{"formula": "cubic F₂Pb", "case": "(111) surface, 10.4 Å slab", "xc": "DFT-LDA", "conduction band minimum below the vacuum level [eV]": 3.03}
{"formula": "Ga2NAs", "sg": "R3m", "case": "(11-20) surface, 5.4 Å film", "xc": "r2SCAN meta-GGA", "conduction band minimum below the vacuum level [eV]": 4.52}
{"formula": "rhombohedral CdPbTe₂", "sg": "#160", "case": "2D sheet, thickness of 2 layers", "xc": "DFT-LDA", "remark": "doubtful", "conduction band minimum below the vacuum level [eV]": 4.40}
{"formula": "tetragonal Ag₄O₄W", "sg": "#139", "case": "(001) surface, 7.3 Å slab", "xc": "revTPSS", "conduction band minimum below the vacuum level [eV]": 4.85}
{"formula": "ScAlN2", "sg": "P3m1", "case": "(11-20) surface, 6.7 Å film", "xc": "GGA-PBEsol", "conduction band minimum below the vacuum level [eV]": 2.18}
{"formula": "trigonal As₂Ga₂InSb", "sg": "#156", "case": "(112̄0) surface, 8.6 Å slab", "xc": "GGA-PBE", "conduction band minimum below the vacuum level [eV]": 3.94}
{"formula": "alpha-quartz BeF₂", "sg": "#152", "case": "(0001) surface, 5.3 Å slab", "xc": "HSE06@PBE", "conduction band minimum below the vacuum level [eV]": 1.91}
{"formula": "O₂Zr", "case": "(001)-cut slab, around 8 angstroms thick, outermost zirconium swapped out for germanium", "xc": "GGA-PBE", "conduction band minimum below the vacuum level [eV]": 4.47}
{"formula": "BP", "sg": "Fmm2", "case": "sheet, 1 layer", "xc": "r2SCAN+rVV10", "conduction band minimum below the vacuum level [eV]": 4.17}
{"formula": "wurtzite CSi", "case": "(112̄0) surface, 9.3 Å film with H-terminated surfaces", "xc": "r2SCAN+D3(BJ)", "conduction band minimum below the vacuum level [eV]": 2.00}
{"formula": "β-N₄Si₃", "case": "(0001) surface, 5.9 Å slab", "xc": "GGA-PBE", "conduction band minimum below the vacuum level [eV]": 3.91, "expt.": "N4Si3 (amorphous): electron affinity 2.1 eV"}
{"formula": "Sb2SeTe2", "sg": "R3m", "case": "sheet, 2 layers", "xc": "PBEsol+D3(BJ)", "remark": "doubtful", "conduction band minimum below the vacuum level [eV]": 4.21}